DFT results

* rutile titania [P42/mnm, #136], point defect V_Ti, charge -1, spin 1/2, about C1 symmetry, nucleus: Ti with 6 O at 1.77 to 2.14 Å, 2.88 Å from the atom with the most spin: r2SCAN on HSE06 geometries (remark: this charge is never the stable one; the state is in doubt; in a test radical the isotropic part was over 25% off the all-electron value) isotropic ⁴⁷Ti hyperfine coupling a 2.58 MHz, axial ⁴⁷Ti hyperfine coupling b (A∥ = a + 2b) -0.17 MHz